Calculated properties

We ran ωB97M-V/SMD//B3LYP-D4 on the HF2⁻-mediated aqueous cleavage, with NH4⁺, of the Si-Si bond of SiF-Si at a cage corner, in a ten-atom silicon cluster model capped with H mimicking a (111) face (3 further explicit waters, etchant at 1 mol/L, its parts already together, associative path) (remark: this method missed its lab check) and found that its in vacuo electronic energy contribution to the free energy of activation at 25 °C is 48.4 kJ/mol, its implicit solvation contribution to the free energy barrier at 25 °C is -6.5 kJ/mol, its zero-point vibrational energy (ZPVE) contribution to the Gibbs energy of activation at 25 °C is -11.4 kJ/mol, its thermal enthalpy contribution to the Gibbs free energy of activation at 25 °C is 0.9 kJ/mol and its −TΔS‡ at 25 °C is 53.5 kJ/mol. We ran HSE06-D3(BJ)//r2SCAN+rVV10 on the etch step (*Si)2(*SiH)Si• + ClF3(g) → (*Si)2(*SiH)SiF + ClF2(g) (the dangling bond taking F from ClF3) on hydrogen-passivated Si(100)-2×1 surface with one hydrogen atom on each dimer atom (1.18 nm² cell) (remark: a structure isn't fully relaxed; its k-points omit Γ, so the gap may be too wide) and found that its calculated thin-slab band gap including surface states after the reaction step and removal of any gaseous product is 2.09 eV, its highest occupied energy level of the slab relative to vacuum after the reaction step and removal of any gaseous product is -5.70 eV and its vacuum-referenced energy of the slab's lowest unoccupied state after reaction and desorption of any volatile product is -3.62 eV. We ran HSE06 hybrid DFT on an interstitial Cu atom in Bi3SbTe6 (R-3m, rhombohedral) (an ordered alloy) and found that its nearest-neighbour Cu–Te distance, charge state +1 is 2.60 Å. When the conversion of adsorbed 1,3-cyclohexadiene into cyclo[CH2CHCHCHCHCH]* and H* on Ir(111) precovered with 5.8 CO/nm² (1.03 nm² cell, chd: 1,3-cyclohexadiene) is calculated with r2SCAN+rVV10//rev-vdW-DF2 (remark: the same calculation in rev-vdW-DF2 missed its lab check on clean surfaces' barriers; the layer rearranges into a higher form than its reference, and a lower one may exist; any barrier to entering the layer is left out), the transition-state energy referenced to the vapour-phase reactant is -1.76 eV. We ran DFT (PBEsol) on the band of the symmetric Zn-O stretch of O bonded to Al and three Zn (mixed with the motion of the slab's own bonds; one mode per cell) at the reacting site before the step AlMe2* → AlMe* + Me* (earlier: AlMe3 monomer dissociates at its bond to Me) on bare amorphous InGaZnO4 (1.2 nm² cell) (remark: one small patch, and a learned potential made the glass) and found that its average bond length for the stretching mode is 1.985 Å. When monolayer PtSe2 on a polar monolayer of α-In2Se3-type Al2Se3 (1×1 on 1×1 cells, the polar layer strained to fit, the polar layer's dipole away from PtSe2, which lies on its sixfold side) is calculated with optB86b-vdW (remark: not checked against measurements), the VB edge position relative to E_vac on the upper side is -5.791 eV and the energy of the conduction band bottom with the top-side vacuum level set to zero is -5.068 eV. When outward diffusion of B at the Si-terminated ZrSi2(021) surface (axes c < a < b, 1.6 B atoms/nm², from its most stable site up to 2.58 Å deep to that on the surface) is calculated with BEEF-vdW + harmonic transition-state theory on rescaled rev-vdW-DF2 geometries and vibrations (remark: not checked against measurements; metastable, as a structure with a displaced host atom lies lower; the saddle leads to a state with a displaced host atom), the decadic logarithm of the 200 °C rate coefficient in s⁻¹ is 8.5, the decadic logarithm of the 300 °C rate coefficient in s⁻¹ is 9.3 and the decadic logarithm of the 400 °C rate coefficient in s⁻¹ is 9.8. We ran DD-r2SCAN on F on O's site next to Hf on Ge's site in alpha-quartz GeO2 (P3121) (in its lowest form at each charge) (remark: not checked against measurements) and found that its minimum principal component of the elastic dipole tensor, charge state +1, Fermi level at the valence band maximum (positive for expansion) is -1.0 eV, its middle of the three eigenvalues of the elastic dipole P, charge state q = +1, Fermi level pinned at the VBM, P > 0 for expansion is 3.0 eV and its largest eigenvalue of the defect force-dipole tensor at charge +1, with the Fermi level at the valence band edge (positive when the defect expands the lattice) is 6.7 eV. We ran binary-encounter-Bethe (BEB) theory on G0W0 levels//ωB97X-D3(BJ) on gaseous SnCl4(OH2) (name: aquatetrachlorotin) (remark: not checked against measurements) and found that its 12 eV total electron ionisation (EI) cross-section is 0.0768 Å², its 15 eV total electron ionisation (EI) cross-section is 2.47 Å², its 20 eV total electron ionisation (EI) cross-section is 7.16 Å², its 30 eV total electron ionisation (EI) cross-section is 13.5 Å², its 50 eV total electron ionisation (EI) cross-section is 18.4 Å² and its 70 eV total electron ionisation (EI) cross-section is 19.2 Å². When the reaction Ag(TMEDA)* + Cl* → Ag vacancy + AgCl(TMEDA)(g) (TMEDA = tetramethylethylenediamine) at a top Ag atom (originally bonded to 4 Cl) on (100) AgCl (1.81 nm² cell) is calculated with ωB97M-V//r2SCAN+rVV10 (remark: not checked against measurements; the whole slab distorted, so it may not be the real surface), the etch product desorption energy is 3.00 eV. We ran r2SCAN ΔSCF on r2SCAN+rVV10 geometries on a Cl atom (in Cl2Si; bonded to Si) of the adsorbed product of the step SiCl3* → SiCl2* + Cl* (earlier: Si2Cl6 dissociates at its bond to SiCl3; SiCl3 = trichlorosilyl) on bare β-Si3N4(0001) (coverage 0.67 per nm²) (remark: its lab check passed, but had no case like this; the surface is metastable, as it has a lower form; the product may have lower forms) and found that its Cl 2p3/2 core ionization energy (relative to the vacuum level of the surface with no adsorbate, calibrated using one experimental peak) is 205.33 eV. We ran r2SCAN meta-GGA on decohesion at a (-111) layer of interstitial hydrogen atoms in hafnium dioxide (P21/c, monoclinic) (baddeleyite structure, axes a < b < c, β = 100°, 4.57 H per nm² or 2 per primitive cell of the plane, neutral cell, cut between atomic planes 0.67 Å apart, with O outermost on both sides) (remark: not checked against measurements) and found that its relaxed ΔW_sep per H atom (bulk-to-surface E_seg, negative if embrittling) is -0.93 eV, its relaxed (W_sep − W_sep,pure)/W_sep,pure is -26.6 % and its relaxed cleavage energy (sum over both faces) is 1.88 J/m2. We ran rev-vdW-DF2 on the band of the symmetric C-H stretch of CH2 bonded to C and Si (one mode per cell) at the reacting site after the step O-H* + Si(nPr)Cl3 → O-Si(nPr)Cl2* + HCl on (0001)-oriented α-Al2O3 with a hydroxylated surface (15.3 bridging OH sites/nm²) (1.4 nm² cell) (remark: the product may have lower forms) and found that its average bond length for the stretching mode is 1.106 Å. When the ligand transfer F* + BF2Cl → Cl* + BF3, which hands Cl to a top Hf atom (originally bonded to 6 F) on (100) HfF4 (1.52 nm² cell) is calculated with r2SCAN+rVV10 (remark: not checked against measurements), the energy of the deepest well located, relative to the separated reactants is -1.36 eV and the ΔE_rxn from the most strongly bound state found to the separated products is 0.95 eV. We ran HSE06 on r2SCAN geometries on an O atom (bonded to 2 Ga and 1 Zn; 2.76 Å from the defect) at interstitial H (charge -1; as a hydroxyl; nearest metals Ga at 2.5 Å, Zn at 2.5 Å, Ga at 2.5 Å, Ga at 2.5 Å and Ga at 2.7 Å) in amorphous In-Ga-Zn oxide (In:Ga:Zn = 1:4:1) (remark: such values missed their lab check; a learned potential made the glass; metals trap two of the electrons, and in HSE06 such forms are almost never as stable as charge +1; includes a lasting rearrangement of the glass) and found that its C_Q(¹⁷O) is 4.87 MHz. When interstitial hydrogen close to the interface between SiO2 and GaN(1-100) (1.9 Å into the amorphous SiO2 from interface 2, bonded to 1 O at charge +1, bonded to 1 Si at charge -1, Fermi level at the VBM of GaN, against H2 molecules) is calculated with HSE06 hybrid DFT (remark: one site in one model; its depth differs with its charge; not checked against measurements), the ΔE_f, charge state -1 is 3.76 eV.